Simulation summary

[r2SCAN+rVV10] Si(110) surface with its remaining dangling bonds terminated by H, reaction BCl3(g) → BCl2* + Cl* (dissociative adsorption) at two bonded surface atoms (bare Si and bare Si), slab model with a 1.25 nm² lateral cell (remark: this method missed its lab check on barriers; a barrierless path may exist): activation barrier relative to the adsorbed state = 0.04 eV, relative energy of the transition state (zero = separated reactants) = -0.32 eV, activation energy of the reverse reaction = 2.00 eV, maximum uphill energy along the reaction pathway, from any state to any later one = 0.04 eV
[transition-state theory on HSE06-D3(BJ)//r2SCAN+rVV10] methylated amorphous SiO2 with 2.8 Si-CH3/nm² and 1.4 OH/nm² (model of SiOCH), ethanol adsorbed, 1.45 nm² supercell, gas pressure 10 Pa (remark: not checked against measurements; one patch of a glass that a learned potential made; the slab may have a lower form): log10 of the equilibrium site occupancy (fraction of sites) by the intact molecule at 250 °C, neglecting reactions = -5.6
[r2SCAN meta-GGA] near-interface Si dangling bond (two Si neighbors and one O neighbor) in the HfO2/nitrided SiO2 gate stack on Si(001), 0.4 Å into the Si from interface 1, the upper (001) face of Si against SiO2, total charge 0, reaction: Si• + H2 → Si-H + H (remark: one path at one site in one model; the released atom ends up bonded, not free; the same calculation in HSE06 missed its lab check): E_a,fwd = 0.84 eV
[rev-vdW-DF2//PBE0-D3(BJ)] gas-phase reaction CuF → Cu + F: heat of reaction, ΔH, at 298 K = 430.5 kJ mol⁻¹
[r2SCAN+rVV10 with PBEsol's Born charges and ε∞] rutile TiO2 with 1 Ti replaced by Mg and 1 oxygen vacancy in a supercell of 8 formula units, lowest-energy configuration found, (101) film epitaxially strained to SnO2, space group P1, ideal rutile axes, single domain at 0 K and constant strain (remark: this method missed its lab check; for one orientation of the dopants; the cell is polar, so this may be a frozen ferroelectric's response; undoped rutile TiO2 comes out much too soft): mean static dielectric constant ε_0 = 86.6, zero-frequency dielectric constant for E ⊥ film plane = 86.3, static dielectric constant along a = 67.3, static dielectric tensor component ε_bb = 53.3, static dielectric tensor component ε_cc = 139
[ωB97X-D3(BJ)] gaseous BBrI2⁻, doublet, anion of: bromodiiodoborane: B partial atomic charge (Hirshfeld) = -0.19 e, Br partial atomic charge (Hirshfeld) = -0.26 e, Hirshfeld charge per I atom = -0.28 e, Hirshfeld N_α − N_β for the B atom = 0.64, Hirshfeld N_α − N_β for the Br atom = 0.11, Hirshfeld spin on each I = 0.12
[r2SCAN+rVV10] GaN(0001), with three Cl for every four top Ga atoms, etch step *GaCl + HCl(g) → *GaCl-Cl + H (on 1 N) (HCl splitting its H-Cl bond), at a site where one N atom starts bonded to Ga at 1.93, Ga at 1.94, Ga at 1.95, Ga at 1.98 Å, 1.05 nm² cell (remark: the polar slab has an unscreened field; the saddle covers only a later part of the step): Ga-Cl separation at the saddle point (bond formed in the reaction) = 2.98 Å, Cl-H separation at the saddle point (bond broken in the reaction) = 1.51 Å, lower bound on the imaginary frequency of the first-order saddle point = 921 cm^-1
[LAK on r2SCAN geometries] amorphous-phase InGaZnO4, O atom (bonded to 1 In, 2 Ga and 1 Zn at 1.88 to 2.29 Å), pristine, quenched model 7 (remark: such values missed their lab check; a learned potential made the glass): ¹⁷O C_Q = -2.91 MHz